Simulation summary

Compound & Space group & Functional & Remark & Formation energy [eV/atom] \\
\hline
Mg2Ge2P3As & C2 & PBEsol+D3 & doubtful: it includes the strain energy of another functional's geometry & -0.31 \\
Pb₂Sn₃HgTe₆ & C2/m & PBEsol & - & -0.26 \\
CuSbSe & Pmn2₁ & LDA & doubtful: it includes the strain energy of another functional's geometry & -0.09 \\
Pu₂Rh₂In & P4/mbm & PBEsol & - & -0.59 \\
KTlGe₂H₆ & Pm & vdW-DF3-opt2 & - & 0.00 \\
Ta₅Cr₄ & I4/mmm & PBEsol & - & 0.03 \\
InGaAl₄As₄P₂ & Cm & r2SCAN+D3(BJ) & - & -0.55 \\
Mg3Cd4Se7 & R3m & HSE06 & - & -1.04 \\
Mg3Ru2In2 & R-3m & HSE06 & - & -0.17 \\
Ti2Zr2S7Se & P3m1 & r2SCAN+D3(BJ) & - & -1.65 \\
sodium hexafluorohafnate & Immm & r2SCAN & - & -3.62 \\
K2AcBiS4 & P2/m & r2SCAN-L & doubtful: it includes the strain energy of another functional's geometry & -1.53 \\
TaVN₂ & P-3m1 & AM05 & doubtful: it includes the strain energy of another functional's geometry & -1.31 \\
Ni9AuSn2 & P-3m1 & PBEsol & - & -0.06 \\
BaDyO6I & P312 & PBEsol & - & -2.03 \\
TiNb₂Ge & Cmcm & PBEsol & - & -0.31 \\
MgAgHg₂Te₄ & Ama2 & PET-MAD-S 1.6 (machine-learned potential) & - & -0.35 \\
CsSnH & P2₁/m & vdW-DF & - & -0.39 \\
Cu2CdSnTe4 & I-42m & N12 & - & -0.19 \\
Fe₃Co & P2/m & PBEsol & - & -0.01 \\
Be2CuScTe4 & I-42m & HSE06 & - & -0.61 \\
Zr₅Cu₂Al & I4/mmm & WC & doubtful: it includes the strain energy of another functional's geometry & -0.22 \\
ordered AlAs₀.₂₅Sb₀.₇₅ & Pc & HSE06 & - & -0.35 \\
NiAg₂CuAl₄ & P3m1 & TPSS & doubtful: it includes the strain energy of another functional's geometry & -0.17 \\